formula	functional	remark	Schottky barrier to the conduction band [eV]	Schottky barrier to the valence band [eV]
film of orthorhombic ZrSi(001) on rhombohedral BaGeF$_{6}$(01$\bar{1}$2)	r²SCAN+rVV10 with HSE06 band edges	this method failed a lab check: a barrier's change between two metals on one substrate	1.26	7.29